Simulation summary

r²SCAN+SOC run on SrZn₂InGa(100) surface (I4mm), thickness t = 6.6 Å finished: E_vac − EF = 3.7 eV
HISS run on CdZn₂S₂Se (Cm), point defect Oᵢ×, calculated in a cell of 36 atoms finished: theoretical widest band gap in the vicinity of the Fermi level = 2.906 eV, theoretical electronic gap between occupied and empty levels = 2.906 eV
r²SCAN run on Fe3Pt4Ni5 (P-4m2), neutral Ni-on-Fe antisite (next to 6 Ni and 6 Pt), 48-atom cell, from the pure elements finished: E_form = 0.6 eV
r²SCAN run on YAgAl (P6̄2m) finished: ΔHf = -0.5 eV per atom
HSE06 run on Cd₂Hg₂ZnTe₅ (I4̄m2) finished: unit-cell edge length a = 4.577 angstrom, c lattice constant = 32.48 angstrom, density ρ = 6.488 g/cc, mean nearest-neighbour distance = 2.793 angstrom, minimum nearest-neighbour distance = 2.703 angstrom
PBEsol run on Zn₃S₂Se (Cmc2₁), point defect In_Zn (site 3 of 3), x_In = 8.33% (remark: doubtful) finished: total spin moment per cell = 0.222 μ_B, maximum spin magnetic moment on a single atom = 0.048 μ_B
HSE06 run on Ta₂Mo₅(0001) surface (R3̄m), thickness t = 19.3 Å (remark: doubtful: it includes the strain energy of another functional's geometry) finished: surface energy γ = 3.2 J/m^2
TM run on Rh₂AgZn₃ (P4/mmm), point defect Ag_Rh×, calculated in a cell of 24 atoms finished: D(E) averaged from about 0.4 eV below to about 0.4 eV above EF = 0.284 states/eV per atom
HSE06 run on Ta₆Mo (R3̄m), point defect Nb_Ta (next to 3 Mo and 11 Ta), on 1 of 24 sublattice sites finished: D(E) averaged from about 0.4 eV below to about 0.4 eV above EF = 0.915 states/eV per atom
r²SCAN+rVV10 run on Mg₃HgSe₄ (P4̄3m), point defect Sb_Se, on 1 of 16 sublattice sites (remark: doubtful: it includes the strain energy of another functional's geometry) finished: substitution energy E_sub = 3.2 eV
AM05 run on LiZrPdIn (F4̄3m), point defect Pb_In, on 1 of 8 sublattice sites (remark: doubtful: it includes the strain energy of another functional's geometry) finished: substitution energy E_sub = 0.8 eV
r²SCAN run on TaIr₇ (Fm3̄m), point defect Cᵢ×, 32-atom host supercell, Ta-rich regime (remark: doubtful) finished: E_form = 2.1 eV